DFT results

LC-ωPBE-D3(BJ)/SMD//B3LYP-D4 run on the aqueous reaction Si(NH2)3(OSiH3) + H2O2 → Si(NH2)3(OOH) + SiH3(OH), undissociated molecules at 1 mol/L in pure water, no explicit solvent (remark: checked against only a few measurements) finished: Gibbs free energy of reaction at 25 °C = 24.7 kJ mol⁻¹
ωB97M-V/SMD//B3LYP-D4 run on aqueous reaction CH3C(O)OOH + H12OSi6 (SMILES O[SiH]1[SiH2][SiH2][SiH2][SiH2][SiH2]1) → CH3COOH + H12O2Si6 (SMILES O[SiH]1O[SiH2][SiH2][SiH2][SiH2][SiH2]1), 1 M undissociated species in pure water, implicit solvent only (remark: checked against only a few measurements) finished: Gibbs free energy of reaction at 25 °C = -517.4 kJ mol⁻¹, ΔE_rxn (electronic) = -526.4 kJ mol⁻¹
ωB97M-V/SMD//B3LYP-D4 run on aqueous reaction HF + H16Ge10 (SMILES [GeH2]1[GeH]2[GeH2][GeH]3[GeH2][GeH]1[GeH2][GeH]([GeH2]2)[GeH2]3) → H17FGe10 (SMILES [F][GeH2][GeH]1[GeH2][GeH]2[GeH2][GeH2][GeH2][GeH]([GeH2]1)[GeH2]2), 1 M undissociated species in pure water, implicit solvent only (remark: checked against only a few measurements; the continuum hydrates HF too weakly) finished: Gibbs free energy of reaction at 25 °C = 14.2 kJ mol⁻¹, ΔE_rxn (electronic) = -15.5 kJ mol⁻¹
PBE0-D3(BJ)/SMD//B3LYP-D4 run on the aqueous reaction H3PO4 + Sn(OH)3(OSnF3) → SnF3(OP(O)(OH)2) + Sn(OH)4, undissociated molecules at 1 mol/L in pure water, no explicit solvent (remark: checked against only a few measurements) finished: Gibbs free energy of reaction at 25 °C = 10.1 kJ mol⁻¹